Calculated properties

Sr6YRhB6O18 (R-3, no. 148), substitutional lithium impurity at the strontium site (Li_Sr) / r2SCAN with HSE06 band edges (remark: further charges may be stable) / E_ZPL (electron capture, initial charge 0): 2.98 eV / structural relaxation energy after a defect of charge 0 captures an electron: 0.92 eV / mean energy of the phonons coupled to electron capture by a center of charge 0: 96 meV / lower bound on the Huang–Rhys factor S for electron capture in charge state 0: 9.6 / classical electron capture barrier for charge state 0: 1.15 eV / luminescence peak if a centre of charge 0 captures an electron radiatively: 2.06 eV
marcasite FeTe2, substitutional fluorine impurity at the tellurium site (F_Te) / r2SCAN with HSE06 band edges (remark: further charges may be stable) / ZPL (h⁺ capture at q = -2): 0.57 eV / Franck–Condon shift for hole capture at charge -2: 0.20 eV / ⟨ħω⟩ (h⁺ capture, initial q = -2): 23 meV / S (Huang–Rhys, lower bound) for h⁺ capture at q = -2: 8.4 / classical hole capture barrier from the configuration coordinate diagram (initial charge -2): 0.18 eV / photoluminescence peak energy for radiative recombination of a valence-band hole with the defect in charge state -2: 0.37 eV
Nb3Sc11O24 (P1, no. 1), oxygen vacancy (V_O), site at 0.47 0.15 0.01, multiplicity 1, Wyckoff letter a / r2SCAN with HSE06 band edges (remark: further charges may be stable) / ZPL (h⁺ capture at q = +1): 3.83 eV / Franck–Condon shift for hole capture at charge +1: 1.11 eV / ⟨ħω⟩ (h⁺ capture, initial q = +1): 58 meV / S (Huang–Rhys, lower bound) for h⁺ capture at q = +1: 19.1 / classical hole capture barrier from the configuration coordinate diagram (initial charge +1): 1.68 eV / photoluminescence peak energy for radiative recombination of a valence-band hole with the defect in charge state +1: 2.73 eV
Zn2BaSi2O7 (Cmcm, no. 63), barium vacancy (V_Ba) / r2SCAN with HSE06 band edges (remark: further charges may be stable) / E_ZPL (electron capture, initial charge -1): 3.38 eV / structural relaxation energy after a defect of charge -1 captures an electron: 1.41 eV / mean energy of the phonons coupled to electron capture by a center of charge -1: 68 meV / lower bound on the Huang–Rhys factor S for electron capture in charge state -1: 20.7 / classical electron capture barrier for charge state -1: 0.69 eV / luminescence peak if a centre of charge -1 captures an electron radiatively: 1.97 eV
BaSn2O4H2 (P21/m, no. 11), oxygen vacancy (V_O), Wyckoff 4f, x = 0.15, y = 0.5, z = 0.72 / r2SCAN+rVV10 with HSE06 band edges (remark: further charges may be stable) / E_ZPL (electron capture, initial charge +1): 1.51 eV / structural relaxation energy after a defect of charge +1 captures an electron: 0.46 eV / mean energy of the phonons coupled to electron capture by a center of charge +1: 54 meV / classical electron capture barrier for charge state +1: 0.60 eV / luminescence peak if a centre of charge +1 captures an electron radiatively: 1.05 eV / PL FWHM (300 K, electron capture, initial charge +1): 0.42 eV
ordered Ba0.5Ca0.5CO3 (P21/m, no. 11), substitutional lanthanum impurity at the calcium site (La_Ca) / r2SCAN with HSE06 band edges (remark: further charges may be stable) / ZPL (h⁺ capture at q = -1): 4.73 eV / Franck–Condon shift for hole capture at charge -1: 1.78 eV / ⟨ħω⟩ (h⁺ capture, initial q = -1): 97 meV / S (Huang–Rhys, lower bound) for h⁺ capture at q = -1: 18.4 / classical hole capture barrier from the configuration coordinate diagram (initial charge -1): 1.23 eV / photoluminescence peak energy for radiative recombination of a valence-band hole with the defect in charge state -1: 2.95 eV
Rb2GeS3 (C2/m, no. 12), rubidium vacancy (V_Rb), atomic position 4i: 0.08, 0, 0.36 / r2SCAN+rVV10 with HSE06 band edges (remark: further charges may be stable) / E_ZPL (electron capture, initial charge 0): 2.28 eV / structural relaxation energy after a defect of charge 0 captures an electron: 0.82 eV / mean energy of the phonons coupled to electron capture by a center of charge 0: 27 meV / lower bound on the Huang–Rhys factor S for electron capture in charge state 0: 30.6 / classical electron capture barrier for charge state 0: 0.66 eV / luminescence peak if a centre of charge 0 captures an electron radiatively: 1.47 eV
La3ONS2 (C2/m), C on O's site / r2SCAN with HSE06 band edges (remark: further charges may be stable) / E_ZPL (electron capture, initial charge +3): 1.52 eV / structural relaxation energy after a defect of charge +3 captures an electron: 1.06 eV / mean energy of the phonons coupled to electron capture by a center of charge +3: 18 meV / lower bound on the Huang–Rhys factor S for electron capture in charge state +3: 58.2 / classical electron capture barrier for charge state +3: 0.05 eV
ordered Mg0.75Zn0.25Te (P-43m, no. 215), antisite tellurium on the zinc sublattice (Te_Zn) / r2SCAN+rVV10 with HSE06 band edges / ZPL (h⁺ capture at q = -1): 1.83 eV / Franck–Condon shift for hole capture at charge -1: 0.85 eV / ⟨ħω⟩ (h⁺ capture, initial q = -1): 13 meV / S (Huang–Rhys, lower bound) for h⁺ capture at q = -1: 66.0 / classical hole capture barrier from the configuration coordinate diagram (initial charge -1): 0.28 eV / photoluminescence peak energy for radiative recombination of a valence-band hole with the defect in charge state -1: 0.98 eV
MgO (Fm-3m, no. 225), oxygen interstitial (O_i) / r2SCAN with HSE06 band edges (remark: further charges may be stable) / ZPL (h⁺ capture at q = -2): 4.98 eV / Franck–Condon shift for hole capture at charge -2: 2.13 eV / ⟨ħω⟩ (h⁺ capture, initial q = -2): 41 meV / S (Huang–Rhys, lower bound) for h⁺ capture at q = -2: 51.5 / classical hole capture barrier from the configuration coordinate diagram (initial charge -2): 0.95 eV / photoluminescence peak energy for radiative recombination of a valence-band hole with the defect in charge state -2: 2.85 eV
Ga4AsP3 (P-43m), As vacancy / r2SCAN with HSE06 band edges (remark: further charges may be stable) / ZPL (h⁺ capture at q = 0): 0.98 eV / Franck–Condon shift for hole capture at charge 0: 0.52 eV / ⟨ħω⟩ (h⁺ capture, initial q = 0): 17 meV / S (Huang–Rhys, lower bound) for h⁺ capture at q = 0: 30.8 / classical hole capture barrier from the configuration coordinate diagram (initial charge 0): 0.10 eV / photoluminescence peak energy for radiative recombination of a valence-band hole with the defect in charge state 0: 0.45 eV
alpha-Al2O3 (R-3c), La on Al's site / HSE06 / E_ZPL (electron capture, initial charge +1): 7.36 eV / structural relaxation energy after a defect of charge +1 captures an electron: 1.54 eV / mean energy of the phonons coupled to electron capture by a center of charge +1: 89 meV / lower bound on the Huang–Rhys factor S for electron capture in charge state +1: 17.3 / classical electron capture barrier for charge state +1: 5.50 eV / luminescence peak if a centre of charge +1 captures an electron radiatively: 5.82 eV